Simulation summary

With GW (G₀W₀@PBE), we obtain for B2 cesium chloride (+1.5% biaxial strain in the (110) plane, other dimensions held) a computed bandgap energy of 7.4 eV. As measured, unstrained CsCl (Pm-3m) has a band gap of 8.0 eV.